Calculated properties

According to r²SCAN, monoclinic NbTaZr₂O₈F₂ (space group P2, monoclinic) (+1.5% biaxial strain parallel to (001)) has an atomic volume of 13.5 Å³ per atom.
According to HSE06, BaSr3Cl4Br4 (space group I4mm) (remark: doubtful: it includes the strain energy of another functional's geometry) has a mixing enthalpy with respect to P4/nmm SrClBr and P4/nmm BaClBr of 4.750 meV per atom.
According to LAK, rhombohedral AlGaAsSb (space group R3m, rhombohedral) (-3% biaxial strain parallel to (0001)) (remark: doubtful: the gap is so narrow that the bands may be crossed or inverted) has a calculated energy band gap of 0.13 eV.
At the GGA-PBEsol level, Sc2Sb (space group P4/nmm) shows a density of states N(E) averaged over approximately EF ± 0.2 eV of 0.888 states/eV per atom, a direction-averaged Drude plasma frequency of 2.841 eV, an in-plane Drude plasma frequency of 3.362 eV, an intraband plasma energy for polarisation parallel to the c axis of 1.266 eV, a direction-averaged ρλ of 18.30 10⁻¹⁶ Ω m² and a basal-plane ρλ of 13.12 10⁻¹⁶ Ω m².
At the HSE06 level, cubic MnCoNiTl intermetallic (space group F4̄3m, cubic) (fixed MnCoNiSn cell) shows a density of states N(E) averaged over approximately EF ± 0.2 eV of 0.359 states/eV per atom, a degree of spin polarisation around EF of -24.71 % and a largest single-site spin moment (m_max) of 4.139 μ_B.
At the r²SCAN level, orthorhombic Cu₂GeTe₃ (space group Imm2, orthorhombic) shows a density of states N(E) averaged over approximately EF ± 0.2 eV of 0.156 states/eV per atom.
At the HSE06+D3(BJ) level, Ti2IClBr4 (space group Pm) shows an atomic volume of 27.6 Å³ per atom.
At the HSE12s level, orthorhombic titanium zinc germanide (Ti₂ZnGe₃) (space group Amm2, orthorhombic) (+2% biaxial strain parallel to (100)) shows an atomic volume of 16.0 Å³ per atom.
According to r²SCAN, rhombohedral magnesium cadmium zinc oxide (MgCdZn₂O₄) (space group R3m, rhombohedral) has a lattice parameter along the a axis of 3.287 Å, a c-axis lattice parameter of 32.88 Å, a ρ of 5.368 g/cc and a mean nearest-neighbour distance of 1.985 Å.
According to r²SCAN, orthorhombic nickel sulfide (Ni₃S) (space group Cmcm, orthorhombic) (+4.5% biaxial strain parallel to (001)) has a density of states N(E) averaged over approximately EF ± 0.2 eV of 1.065 states/eV per atom, an E(ε) − E(0) of 26.73 meV per atom and an average of the two in-plane principal stresses (tension taken as positive) of 7.995 GPa.
According to MACE-MPA-0 (machine-learned potential), tetragonal lithium indium aluminum selenide (Li₃InAl₂Se₆) (space group I4̄, tetragonal) has an E_form of -1.03 eV per atom.
According to GGA-PBEsol, RbTlIn2Cl4 (space group P2/m) (+3.6% biaxial strain in the (010) plane, other dimensions held) has a calculated energy band gap of 2.11 eV.